Within DFT-PBEsol, neutral Co on the Y site (Co_Y) in yttrium ruthenium cobalt silicide Y2RuCoSi2 (#115) (24-atom simulation cell) is found to have a DOS within ~0.4 eV of EF of 0.661 states/eV per atom and a spin polarisation in the vicinity of the Fermi level of -13.25 %. Within TM, LaPd4Zn8 intermetallic (#12) is found to have a DOS within ~0.4 eV of EF of 0.469 states/eV per atom. Within DFT-PBEsol, PdNi5 intermetallic (#189) is found to have a DOS within ~0.4 eV of EF of 1.600 states/eV per atom, a spin polarisation in the vicinity of the Fermi level of -71.77 % and a largest on-site spin moment of 0.732 μ_B. Within DFT-PBEsol, neutral Al on the Si site (Al_Si) in platinum aluminum silicide PtAl4Si (#166) (24-atom simulation cell) (remark: doubtful) is found to have a DOS within ~0.4 eV of EF of 0.338 states/eV per atom. elemental tantalum (#194) was studied in MS0, where its DOS within ~0.4 eV of EF equals 0.719 states/eV per atom. IrAl3 intermetallic (#136) was studied in v2-sregTM, where its DOS within ~0.4 eV of EF equals 0.151 states/eV per atom. Pd4Ag2Au intermetallic (#5) was studied in DFT-PBEsol, where its DOS within ~0.4 eV of EF equals 0.990 states/eV per atom and its energy of mixing ΔE_mix (reference states: Pd4Au3 and Pd4Ag3, both in space group Immm) equals -6.439 meV/atom. Within DFT-PBEsol, Pt at the Co position (Pt_Co) in CoNi3Ge2Si2 (#38) (1/4 substitution) is found to have a DOS within ~0.4 eV of EF of 0.240 states/eV per atom. Within DFT-PBEsol, neutral interstitial H (H_i) in Zr2In intermetallic (#194) (36-atom simulation cell) is found to have a DOS within ~0.4 eV of EF of 0.976 states/eV per atom. Within GAM, Ba2PdCuAl6 intermetallic (#166) is found to have a DOS within ~0.4 eV of EF of 0.321 states/eV per atom. Within r²SCAN+D3(BJ)-ATM+SOC, Au5Cu7 intermetallic (#12) is found to have a DOS within ~0.4 eV of EF of 0.281 states/eV per atom. Ca at the Sr position (Ca_Sr) in strontium gold silicide SrAuSi (#164) (1/18 substitution) was studied in DFT (r2SCAN), where its DOS within ~0.4 eV of EF equals 0.592 states/eV per atom. Within DFT (r2SCAN), a neutral Ti vacancy in MgTi2Pd4Zn (R-3m) (32-atom cell) is found to have a DOS within ~0.4 eV of EF of 0.762 states/eV per atom. Sc at the Y position (Sc_Y) in Y4PdGa12 intermetallic (#229) (25% Sc substitution) was studied in DFT (r2SCAN), where its DOS within ~0.4 eV of EF equals 0.255 states/eV per atom. Within DFT-PBEsol, Sc3NiAl5 intermetallic (#157) is found to have a DOS within ~0.4 eV of EF of 0.389 states/eV per atom. Within hybrid DFT (HSE06), neutral Sb on the In site (Sb_In) in InAlPSb (#156) (36-atom simulation cell) is found to have a DOS within ~0.4 eV of EF of 0.062 states/eV per atom. Pd substituting for Ir in IrO2 (Pa-3) (1 in 16) was studied in HSEsol, where its DOS within ~0.4 eV of EF equals 0.472 states/eV per atom. Ru3CuAl4 intermetallic (#47) was studied in hybrid DFT (HSE06), where its DOS within ~0.4 eV of EF equals 0.181 states/eV per atom. Within N12, neutral C on the N site (C_N) (site 2 of 3) in Hf2Zr4CN5 (#47) (48-atom simulation cell) is found to have a DOS within ~0.4 eV of EF of 0.307 states/eV per atom. Within DFT-PBEsol, ScNb2Rh9 intermetallic (#123) is found to have a DOS within ~0.4 eV of EF of 0.807 states/eV per atom. HfZr3Ti4N8 (R3m) was studied in DFT-PBEsol, where its DOS within ~0.4 eV of EF equals 0.372 states/eV per atom. In at the Au position (In_Au) in Sc2AuAl3 intermetallic (#166) (1/8 substitution) was studied in TASK, where its DOS within ~0.4 eV of EF equals 0.583 states/eV per atom. Nb substituting for Pd in kotulskite (PdTe) (P63/mmc) (1 in 16) was studied in optPBE-vdW, where its DOS within ~0.4 eV of EF equals 0.592 states/eV per atom. Co at the Al position (Co_Al) (next to 1 N) in In6Al2N5P3 (#1) (1/4 substitution) was studied in hybrid DFT (HSE06) (remark: doubtful: the average over energy may be far from the value at the Fermi level itself, and can even change the other way), where its DOS within ~0.4 eV of EF equals 0.022 states/eV per atom. Within rev-vdW-DF2, OsOCl2 (#71) (remark: doubtful) is found to have a DOS within ~0.4 eV of EF of 0.264 states/eV per atom. A neutral Pd vacancy (12-fold site) in CaLaPd5As2 (P4/mmm) (36-atom cell) was studied in hybrid DFT (HSE06), where its DOS within ~0.4 eV of EF equals 0.288 states/eV per atom. ScPdGa4 intermetallic (#11) was studied in HSE12s, where its DOS within ~0.4 eV of EF equals 0.226 states/eV per atom. Hf5AgSn3 intermetallic (#193) was studied in r²SCAN+SOC, where its DOS within ~0.4 eV of EF equals 0.647 states/eV per atom. Within DFT (LDA), Sn at the In position (Sn_In) (next to 2 In and 10 Sr) in strontium indium oxide Sr7In3O2 (#10) (1/6 substitution) is found to have a DOS within ~0.4 eV of EF of 0.401 states/eV per atom. Zr2TaNb3N6 (Pm) was studied in SG4, where its DOS within ~0.4 eV of EF equals 0.329 states/eV per atom. Within TPSS, Nb2B3 (Cmcm) is found to have a DOS within ~0.4 eV of EF of 0.286 states/eV per atom. A neutral As vacancy (V_As) (site 1 of 2) in Y8GeAs4S3 (#166) (32-atom simulation cell) was studied in hybrid DFT (HSE06), where its DOS within ~0.4 eV of EF equals 0.256 states/eV per atom.